Computed values

Compound; Symmetry; Theory; Result
Mo4Mn3; P6/mmm, #191; r²SCAN; "unscreened plasma energy of free electrons 2.15 eV; least unscreened plasma energy over polarisations 1.70 eV; lowest plasmon 11.19 eV; plasmonic quality −ε1/ε2 at 633 nm 0.07; sunlight absorbed by an opaque piece 35 %; daylight through a 10 nm film 14 %"
MgPd7Si2; I4/mmm, #139; r²SCAN; "absorption of a small sphere in water (400 to 700 nm) 19 μm²/μm³; absorption of a small sphere in water (700 to 1350 nm) 4.8 μm²/μm³"